First-principles data

According to perturbation theory (r²SCAN), orthorhombic ordered ZnSe0.25S0.75 (space group Pmm2) (temperature: 600, bands: hse06, carriers: holes, doping: 19) has an ε_∞ used in AMSET of 5.7.

According to perturbation theory (r²SCAN), orthorhombic CaPdP2O7 (space group Imma) has an ε_∞ used in AMSET of 3.3.

At the perturbation theory (r²SCAN) level, monoclinic HgBe2Se3 (space group Cc) shows an ε_∞ used in AMSET of 7.0.

At the perturbation theory (r²SCAN) level, orthorhombic LiGaTeS (space group Pna2_1) (temperature: 600, bands: hse06, carriers: electrons, doping: 19) shows an ε_∞ used in AMSET of 5.6.

At the perturbation theory (r²SCAN) level, AgInTe2 (space group I-42d) shows an ε_∞ used in AMSET of 9.8.

At the perturbation theory (r²SCAN) level, changchengite (BiIrS) shows an ε_∞ used in AMSET of 19.2.

At the perturbation theory (r²SCAN) level, triclinic Tl2GeS3 (space group P-1) shows an ε_∞ used in AMSET of 6.9.

According to perturbation theory (r²SCAN), orthorhombic Sr5Sn2P6 (space group Pbam) has an ε_∞ used in AMSET of 8.6.

According to perturbation theory (r²SCAN), orthorhombic PtGeSe (space group Pca2_1) has an ε_∞ used in AMSET of 18.8.

At the perturbation theory (r²SCAN) level, tetragonal BiGa2S4 (space group P4/nnc) shows an ε_∞ used in AMSET of 6.3.

At the perturbation theory (r²SCAN) level, trigonal Sr2Bi2Te5 (space group P-3m1) (temperature: 600, bands: hse06, carriers: electrons, doping: 19) shows an ε_∞ used in AMSET of 11.8.

At the perturbation theory (r²SCAN) level, Pb2P2Se6 (space group P21/c) (temperature: 900, bands: hse06, carriers: electrons, doping: 19) shows an ε_∞ used in AMSET of 9.3.

At the perturbation theory (r²SCAN) level, kesterite Cu2ZnSiTe4 shows an ε_∞ used in AMSET of 11.0.

According to perturbation theory (r²SCAN), cubic Rb2Sn2S3 (space group I2_13) has an ε_∞ used in AMSET of 5.1.

According to perturbation theory (r²SCAN), monoclinic SrW2O6 (space group C2/m) has an ε_∞ used in AMSET of 4.7.

According to perturbation theory (r²SCAN), beta-GaO(OH) (space group Pmn2_1) has an ε_∞ used in AMSET of 3.6.